rev-vdW-DF2 predicts that atomic P on Mo(321) has a shortest adsorbate-to-substrate P–Mo bond distance of 2.47 angstrom.